| Crystal | System | Functional | Remark | Lattice constant a [angstrom] | c lattice parameter [angstrom] |
|---|---|---|---|---|---|
| Ca/Hf co-substituted wurtzite Al₀.₆₇Sc₀.₃₃N with cation-site fractions of 4.17% Ca and 4.17% Hf | σ = 0, single SQS configuration, Al₂₈Sc₁₆Hf₂Ca₂N₄₈ | GGA-PBEsol | not checked against measurements | 3.321 | 4.985 |
| (Mg, Zr) co-doped layered hexagonal AlN with 16.7% Mg and 16.7% Zr on the cation sites, layers held flat | +2% biaxial strain relative to the wurtzite phase's (0001) plane, one Al₃₂Mg₈Zr₈N₄₈ SQS cell | r²SCAN | not checked against measurements | 3.312 | 4.456 |
| (Ca, Hf) co-doped layered hexagonal AlN with 16.7% Ca and 16.7% Hf on the cation sites, layers held flat | +1% biaxial strain relative to the wurtzite phase's (0001) plane, one Al₃₂Ca₈Hf₈N₄₈ SQS cell | r²SCAN | not checked against measurements | 3.335 | 4.611 |
| h-BN-like GaN with 8.33% Fe substitution on the cation sublattice, layers constrained to be planar | σ = 0, single SQS configuration, Ga₄₄Fe₄N₄₈ | GGA-PBEsol | not checked against measurements | 3.314 | 4.701 |